Computed values

K3BS3 (No. 14) was studied in r2SCAN+rVV10, where its largest phonon frequency in the Brillouin zone equals 843 cm-1, its highest zone-centre LO frequency equals 842 cm-1, its average phonon wavenumber equals 229 cm-1, its θ_D (from mean phonon frequency) equals 439 K, its widest phononic band gap equals 282 cm-1 and its ZPE equals 42.5 meV per atom.